{"formula": "Zr4GaSnC2", "sg": "P-6m2", "case": "(11-20) surface, 5.0 Å film", "xc": "PBEsol", "surface energy per unit area [J m-2]": 2.16}